We ran HSE06 hybrid DFT on Pd2FeAu [#123] (remark: doubtful: it relaxed to a cell whose proportions differ from the given one's by over 8%; without LO-TO splitting) and found that its highest zone-center phonon frequency is 241 cm-1.
When ordered In0.25Al0.75N [#38] (-1.5% equibiaxial strain in (001)) is calculated with PET-OMAD-S (machine-learned potential), the mean lattice thermal conductivity at 300 K is 77.47 W/(m K) and the mean lattice thermal conductivity at 300 K with a single isotope of each element is 77.92 W/(m K).